First-principles data

Ti2PBr in P-6m2 by DFT-PBE → bulk modulus 91 GPa
W, (1 1 0) face, 11.3 Å thick by SevenNet-l3i5 (machine-learned potential) → surface energy 3.32 J/m2; vs lab value: W (Im-3m): mean surface energy = 2.9 J/m² (crystal-vapor)
GaTlTe2 in I4/mcm, (1 0 1) face, 7.9 Å thick by DFT-PBEsol → ionization energy 4.75 eV
Li18Si3Ge5 in P3m1 by DFT-r2SCAN → calculated band gap 0.00 eV
GaIn3N4 in Pm, Cd substitutional on Ga (Cd_Ga), 1 out of 4 by DFT-PBEsol → lattice constant a 5.616 Å, lattice constant b 3.472 Å, lattice constant c 5.989 Å, mean distance from the doped site to its 4 nearest neighbours 2.245 Å, change in volume per atom 1.946 %
wurtzite CdS in P63mc, (10-10) surface, 14.3 Å film by DFT-PBEsol → surface energy 0.40 J/m2
Ge2Bi2Se5 in P-3m1 by r²SCAN+rVV10 → hole mass (harmonic mean over directions) 0.236 m_e
rock-salt LaP in Fm-3m, (001) surface, 18.1 Å film by WC → work function 3.77 eV
FeCo in Imma, (0 0 1) face, 15.9 Å thick by DFT-PBEsol → mean distance to the nearest neighbour 2.397 Å, distance between the film's outermost nuclei 13.95 Å, shortest distance between two atoms 2.340 Å
Mo4S5TeSe2 in Pm by PET-MAD-S 1.6+D3(BJ) (machine-learned potential) → volume 19.5 Å³/atom
Cu2Sb in P4/nmm, (001) surface, 12.3 Å film by DFT-PBE → surface energy 0.46 J/m2
Al3Cu in R-3m, (11-20) face, 7.1 Å thick by DFT-PBEsol → calculated band gap 0.00 eV